DFT results

We ran r2SCAN+rVV10 on GaSb3O6 (space group P21) and found that its total magnetic moment per atom is 0.0 μB/atom. We ran r2SCAN on Hf3Mn2RuO (space group F-43m) and found that its total magnetic moment per atom is 0.0 μB/atom. We ran r2SCAN on Co3NiIr5Pt (space group Pm) and found that its total magnetic moment per atom is 0.9 μB/atom. We ran r2SCAN on zinc-blende silver monoiodide and found that its total magnetic moment per atom is 0.0 μB/atom. We ran r2SCAN+rVV10 on Zn2SnO3(CO3) (space group P-1) and found that its total magnetic moment per atom is 0.0 μB/atom. We ran r2SCAN+rVV10 on copper diphosphide (space group P21/c) and found that its total magnetic moment per atom is 0.0 μB/atom. When Li4Y3BiF16 (space group P-4) is calculated with r2SCAN, the total magnetic moment per atom is 0.0 μB/atom. When CuGaP (space group P3m1) is calculated with r2SCAN+rVV10, the total magnetic moment per atom is 0.0 μB/atom. When Hf2GeN4 (space group Fddd) is calculated with r2SCAN, the total magnetic moment per atom is 0.0 μB/atom. We ran r2SCAN on Tl4TiO4 (space group P4/mbm) and found that its total magnetic moment per atom is 0.0 μB/atom. When GeV2S7 (space group P1) is calculated with r2SCAN+rVV10 (remark: the magnetic order is undecided), the total magnetic moment per atom is 0.2 μB/atom. We ran r2SCAN+rVV10 on Fe2Ga2Te5 (space group P-4) and found that its total magnetic moment per atom is 0.0 μB/atom.